Computed values

According to r2SCAN+rVV10, Pd₂GaTe₃ (space group P3̄m1, no. 164) has a real relative permittivity (n² − k²) at 633 nm of -14 and an Im(ε) at 633 nm of 27.
According to DFT-r2SCAN, BaAl11 (space group I41/amd) has a real relative permittivity (n² − k²) at 633 nm of -37 and an Im(ε) at 633 nm of 25.
According to DFT-r2SCAN, La₂RuRh₃Ge₄ (space group P4̄m2, no. 115) has a real relative permittivity (n² − k²) at 633 nm of 4.3 and an Im(ε) at 633 nm of 15.
At the DFT-r2SCAN level, NbRuRhPt (space group Pmmm, no. 47) shows a real relative permittivity (n² − k²) at 633 nm of 5.3 and an Im(ε) at 633 nm of 53.
At the DFT-r2SCAN level, LaScMg4 (space group F-43m) shows a real relative permittivity (n² − k²) at 633 nm of -4.7 and an Im(ε) at 633 nm of 18.
At the DFT-r2SCAN level, Pd₆PtCu₅ (space group Cmmm, no. 65) shows a real relative permittivity (n² − k²) at 633 nm of -13 and an Im(ε) at 633 nm of 18.
According to DFT-r2SCAN, Pd5Pt2Ga3 (space group C2/m) has a real relative permittivity (n² − k²) at 633 nm of -6.2 and an Im(ε) at 633 nm of 23.
At the DFT-r2SCAN level, MoNi2Rh (space group I-4m2) shows a real relative permittivity (n² − k²) at 633 nm of 9.8 and an Im(ε) at 633 nm of 40.
According to DFT-r2SCAN, LaTa₂N₄ (space group Cmcm, no. 63) has a real relative permittivity (n² − k²) at 633 nm of 8.0 and an Im(ε) at 633 nm of 7.1.
At the DFT-r2SCAN level, Mg₁₂ZnGa₃ (space group P4/mmm, no. 123) shows a real relative permittivity (n² − k²) at 633 nm of -29 and an Im(ε) at 633 nm of 17.
At the DFT-r2SCAN level, LaTaGe₃ (space group P6₃/mmc, no. 194) shows a real relative permittivity (n² − k²) at 633 nm of 11 and an Im(ε) at 633 nm of 25.
According to DFT-r2SCAN, Mo (space group Pm-3n) has a real relative permittivity (n² − k²) at 633 nm of -12 and an Im(ε) at 633 nm of 42.
At the DFT-r2SCAN level, CoPtGe₄ (space group R3̄m, no. 166) shows a real relative permittivity (n² − k²) at 633 nm of 2.0 and an Im(ε) at 633 nm of 20.
According to DFT-r2SCAN, BaAuSn2 (space group Cmcm) has a real relative permittivity (n² − k²) at 633 nm of 1.8 and an Im(ε) at 633 nm of 15.
At the DFT-r2SCAN level, Sc₄SbP₂ (space group Cmcm, no. 63) shows a real relative permittivity (n² − k²) at 633 nm of 11 and an Im(ε) at 633 nm of 9.9.
According to DFT-r2SCAN, TiRh (space group Cmmm) has a real relative permittivity (n² − k²) at 633 nm of 0.93 and an Im(ε) at 633 nm of 25.
According to DFT-r2SCAN, La₂Rh₃Al₉ (space group Cmcm, no. 63) has a real relative permittivity (n² − k²) at 633 nm of 13 and an Im(ε) at 633 nm of 25.
At the DFT-r2SCAN level, Y₃RhGa₃ (space group C2/m, no. 12) shows a real relative permittivity (n² − k²) at 633 nm of -0.69 and an Im(ε) at 633 nm of 16.
According to DFT-r2SCAN, La2ScPd2 (space group P4/mbm) has a real relative permittivity (n² − k²) at 633 nm of -1.6 and an Im(ε) at 633 nm of 15.
According to DFT-r2SCAN, GdMnGe (space group Pnma, no. 62) has a real relative permittivity (n² − k²) at 633 nm of 8.3 and an Im(ε) at 633 nm of 19.
At the DFT-r2SCAN level, Tb₃Pd₇P₄ (space group C2/m, no. 12) shows a real relative permittivity (n² − k²) at 633 nm of 4.9 and an Im(ε) at 633 nm of 14.
According to r2SCAN+rVV10, Cs₄PtH₆ (space group Im3̄m, no. 229) has a real relative permittivity (n² − k²) at 633 nm of -0.05 and an Im(ε) at 633 nm of 1.3.
At the DFT-r2SCAN level, Y₅Ni₂Bi (space group I4/mcm, no. 140) shows a real relative permittivity (n² − k²) at 633 nm of -2.2 and an Im(ε) at 633 nm of 16.
According to DFT-r2SCAN, Ti5TaIr6 (space group Immm) has a real relative permittivity (n² − k²) at 633 nm of 14 and an Im(ε) at 633 nm of 32.